First-principles data

* gaseous CdI2, name: cadmium diiodide: PBE0-D3(BJ)//ωB97X-D3(BJ) IP_vert 9.20 eV
* gaseous CoCp(CO)2, name: dicarbonyl(cyclopentadienyl)cobalt: r²SCAN-D4//ωB97X-D3(BJ) (remark: the double hybrid and the other functionals disagree) IP_vert 7.57 eV, IP_ad 7.33 eV
* gaseous AlCl(OtBu), name: (tert-butoxo)chloroaluminium: ωB97M-V//ωB97X-D3(BJ) (remark: not checked against measurements) IP_vert 8.21 eV, adiabatic IP (cation undergoes rearrangement) 6.84 eV, VEA 1.47 eV, adiabatic EA 2.04 eV, vertical photodetachment energy of the anion 2.55 eV
* gaseous SrCl, name: strontium monochloride: r²SCAN-D4//ωB97X-D3(BJ) (remark: not checked against measurements) IP_vert 5.54 eV, IP_ad 5.49 eV, VEA 0.94 eV, adiabatic EA 0.99 eV, vertical photodetachment energy of the anion 1.01 eV
* gaseous IrCp(CNMe), name: (cyclopentadienyl)(methyl isocyanide)iridium: ωB97M-V//ωB97X-D3(BJ) (remark: not checked against measurements; a ground state's spin is unsure) IP_vert 6.15 eV, IP_ad 5.96 eV, VEA 0.52 eV, adiabatic EA 1.28 eV
* gaseous BCl3(NHMe2), name: trichloro(dimethylamine)boron: CCSD(T)//ωB97X-D3(BJ) (remark: not checked against measurements) IP_vert 10.39 eV, adiabatic ionization potential (cation consists of loosely bound fragments) 9.36 eV
* gaseous ReH, name: rhenium monohydride: CCSD(T)//ωB97X-D3(BJ) (remark: not checked against measurements) IP_vert 7.38 eV, IP_ad 7.38 eV, VEA 0.73 eV, adiabatic EA 0.84 eV
* gaseous GaMe(OH)2, name: dihydroxo(methyl)gallium: B2GP-PLYP-D3(BJ)//ωB97X-D3(BJ) (remark: not checked against measurements) IP_vert 11.09 eV, IP_ad 9.95 eV, adiabatic EA 0.13 eV, vertical photodetachment energy of the anion 1.14 eV
* gaseous InCl(OMe), name: chloro(methoxo)indium: CCSD(T)//ωB97X-D3(BJ) (remark: not checked against measurements) IP_vert 8.60 eV, IP_ad 7.77 eV, VEA 2.42 eV, adiabatic EA 3.03 eV, vertical photodetachment energy of the anion 3.47 eV
* gaseous TiCp(OH), name: (cyclopentadienyl)(hydroxo)titanium: r²SCAN-D4//ωB97X-D3(BJ) (remark: not checked against measurements) IP_vert 6.21 eV, IP_ad 6.10 eV
* gaseous B2Br4, name: diboron tetrabromide: CCSD(T)//ωB97X-D3(BJ) IP_vert 10.12 eV, IP_ad 9.61 eV
* gaseous ZnHPh, name: hydrido(phenyl)zinc: PBE0-D3(BJ)//ωB97X-D3(BJ) (remark: not checked against measurements) IP_vert 8.98 eV, IP_ad 8.62 eV
* gaseous NMe2, name: dimethylaminyl radical: ωB97M-V//ωB97X-D3(BJ) (remark: not checked against measurements; spin-contaminated) IP_vert 9.43 eV
* gaseous SiH3Et, name: ethylsilane: CCSD(T)//ωB97X-D3(BJ) (remark: not checked against measurements) IP_vert 10.97 eV, IP_ad 9.83 eV
* gaseous Ge(vinyl)3, name: trivinylgermanium: r²SCAN-D4//ωB97X-D3(BJ) (remark: not checked against measurements) IP_vert 6.92 eV, IP_ad 6.23 eV, VEA 1.03 eV, adiabatic EA 1.55 eV, vertical photodetachment energy of the anion 2.13 eV
* gaseous LuO, name: lutetium monoxide: B2GP-PLYP-D3(BJ)//ωB97X-D3(BJ) (remark: not checked against measurements) IP_vert 6.79 eV, IP_ad 6.82 eV, VEA 1.43 eV, adiabatic EA 1.52 eV, vertical photodetachment energy of the anion 1.51 eV
* gaseous TeH(iPr), name: hydrido(isopropyl)tellurium: PBE0-D3(BJ)//ωB97X-D3(BJ) (remark: not checked against measurements) IP_vert 8.07 eV, IP_ad 8.02 eV, adiabatic EA with the anion optimized to a complex of weakly interacting fragments 0.18 eV, vertical detachment energy (VDE) of the anion as a loosely bound fragment complex 2.09 eV
* gaseous SeMe(SH), name: methyl(sulfanyl)selenium: B2GP-PLYP-D3(BJ)//ωB97X-D3(BJ) (remark: not checked against measurements) IP_vert 8.85 eV, IP_ad 8.19 eV, adiabatic EA 0.65 eV, vertical photodetachment energy of the anion 1.89 eV
* gaseous AuCl(NH3), name: amminechlorogold: PBE0-D3(BJ)//ωB97X-D3(BJ) (remark: not checked against measurements) IP_vert 9.04 eV, IP_ad 8.98 eV, VEA 0.46 eV, adiabatic EA with the anion optimized to a complex of weakly interacting fragments 0.42 eV, vertical detachment energy (VDE) of the anion as a loosely bound fragment complex 2.59 eV
* gaseous AsClBr, name: bromochloroarsenic: CCSD(T)//ωB97X-D3(BJ) (remark: not checked against measurements) IP_vert 8.57 eV, IP_ad 8.49 eV, VEA 1.64 eV
* gaseous Mo(cod)(CO)3, name: tricarbonyl(1,5-cyclooctadiene)molybdenum: PBE0-D3(BJ)//ωB97X-D3(BJ) (remark: not checked against measurements) IP_vert 7.12 eV, IP_ad 6.91 eV, VEA 1.18 eV, adiabatic EA 1.44 eV, vertical photodetachment energy of the anion 1.76 eV
* gaseous Ga(hfac), name: (hexafluoroacetylacetonato)gallium: ωB97M-V//ωB97X-D3(BJ) (remark: not checked against measurements) IP_vert 9.93 eV, IP_ad 9.15 eV, VEA 1.20 eV, adiabatic EA 1.78 eV, vertical photodetachment energy of the anion 2.32 eV
* gaseous Nb(NtBu)H, name: (tert-butylimido)hydridoniobium: CCSD(T)//ωB97X-D3(BJ) (remark: not checked against measurements) IP_vert 6.59 eV, IP_ad 6.54 eV, VEA 0.77 eV
* gaseous SeOF, name: fluorooxoselenium: ωB97M-V//ωB97X-D3(BJ) (remark: not checked against measurements) IP_vert 10.05 eV, IP_ad 9.89 eV, VEA 1.50 eV, vertical photodetachment energy of the anion 1.96 eV
* gaseous ZrF3(NH2), name: amidotrifluorozirconium: r²SCAN-D4//ωB97X-D3(BJ) (remark: not checked against measurements) IP_vert 10.33 eV, IP_ad 9.64 eV, adiabatic EA 0.24 eV, vertical photodetachment energy of the anion 1.50 eV
* gaseous CF3CH=CF2, name: 1,1,3,3,3-pentafluoropropene: PBE0-D3(BJ)//ωB97X-D3(BJ) IP_vert 11.05 eV, IP_ad 10.50 eV
* gaseous In(hfac), name: (hexafluoroacetylacetonato)indium: ωB97M-V//ωB97X-D3(BJ) (remark: not checked against measurements) IP_vert 9.61 eV, IP_ad 8.90 eV, VEA 0.96 eV, adiabatic EA 1.57 eV, vertical photodetachment energy of the anion 2.10 eV
* gaseous AsH(NHMe)2, name: bis(methylamino)arsine: ωB97M-V//ωB97X-D3(BJ) (remark: not checked against measurements) IP_vert 8.59 eV, IP_ad 7.90 eV
* gaseous Si(SH)3, name: tris(sulfanyl)silicon: CCSD(T)//ωB97X-D3(BJ) (remark: not checked against measurements) IP_vert 7.72 eV, IP_ad 6.66 eV, VEA 1.47 eV, adiabatic EA 2.33 eV, vertical photodetachment energy of the anion 3.16 eV
* gaseous PEt2, name: diethylphosphorus: B2GP-PLYP-D3(BJ)//ωB97X-D3(BJ) (remark: not checked against measurements) IP_vert 7.92 eV, IP_ad 7.44 eV, VEA 0.53 eV, adiabatic EA 0.69 eV, vertical photodetachment energy of the anion 0.75 eV
* gaseous SiCl3(OPh), name: trichloro(phenoxy)silane: ωB97M-V//ωB97X-D3(BJ) (remark: not checked against measurements) IP_vert 9.09 eV, IP_ad 8.51 eV, adiabatic EA 0.49 eV, vertical photodetachment energy of the anion 2.66 eV
* gaseous P(OMe), name: methoxophosphorus: r²SCAN-D4//ωB97X-D3(BJ) (remark: not checked against measurements) IP_vert 8.34 eV, IP_ad 8.05 eV, VEA 0.50 eV, adiabatic EA 0.62 eV, vertical photodetachment energy of the anion 0.70 eV